Simulation summary

OH-terminated amorphous SiO$_{2}$ (4.1 OH nm⁻²), isopropoxodimethylaluminium adsorbed on a full inhibitor layer of (dimethylamino)trimethylsilane (bound by SiMe3(NMe2) + H* → SiC3H9* + C2H7N; 2.8 per nm²), less one molecule per cell,, lateral cell area 1.45 nm², under 10 Pa of gas
functional: transition-state theory on ωB97M-V//r²SCAN+rVV10
remark: not checked against measurements; one patch of a glass that a learned potential made; the slab has a lower form; with estimated vibrations
log10 of the equilibrium fractional coverage by the intact molecule, ignoring reactions (250 °C): -4.8

low-density a-InGaZnO$_{4}$ model with ρ = 5.53 g·cm⁻³, Ga atom (bonded to 4 O; 3.86 Å from the defect) at an O vacancy holding two H (charge +2; as one H on metal and a hydroxyl; the missing O was bonded to 2 In, 1 Ga and 1 Zn; nearest metals Ga at 1.7 Å, Zn at 2.0 Å, In at 2.6 Å, In at 2.9 Å and Ga at 3.1 Å)
functional: DFT-r2SCAN
remark: such values missed their lab check; a learned potential made the glass
quadrupole coupling C_Q of ⁷¹Ga: -7.1 MHz
field-gradient asymmetry η: 0.62